Simulation summary

We ran DFT (LDA) on an isolated sheet of ZrTiTe3Se and found that its mixing energy relative to isostructural ZrTiSe4 and ZrTiTe4 sheets is 4.674 meV per atom. We ran revPBE on a sheet of Zr2Ti2Te5Se3 (remark: doubtful: it includes the strain energy of another functional's geometry) and found that its mixing energy relative to isostructural ZrTiSe4 and ZrTiTe4 sheets is 4.843 meV per atom.